DFT results

With DFT (LDA), we obtain for A15 CoV$_3$ (uniaxially strained by +3% along [110]) (remark: doubtful: the average over energy may be far from the value at the Fermi level itself, and can even change the other way) an electronic DOS in a window of about ±0.2 eV centered on the Fermi energy of 0.861 states/eV per atom.

Calculations on C$_{20}$H$_{24}$N$_4$O$_{10}$ (space group P-1) with PBEsol+D3(BJ) yield a theoretical lowest direct bandgap of 1.530 eV.

Calculations on Hf$_2$Se$_3$ (space group C2/m) with DFT-HSE06 yield an atomic volume of 22.3 Å^3/atom.

With DFT-r2SCAN, we obtain for lead ferrotantalate (space group Pmm2) (under uniaxial strain of +2% in the [001] direction, other dimensions fixed) (remark: not the ground state) a net magnetization of 0.50 μ_B/atom.

With r2SCAN+D4, we obtain for C18H10O2 (space group P21/c) an atomic volume of 9.9 Å^3/atom.

Calculations on CoSn (space group C2/m) with DFT-PBEsol yield an electronic DOS in a window of about ±0.2 eV centered on the Fermi energy of 0.765 states/eV per atom.

Calculations on In$_4$CoPd (space group P4/mmm) with HSE12s+SOC (remark: doubtful: the run may have ended in a false, metastable or unconverged electronic or spin state) yield an atomic volume of 21.5 Å^3/atom.

Calculations on Sn$_3$In (space group I-42d) with DFT-PBEsol yield a formation energy from the elements of -0.02 eV/atom.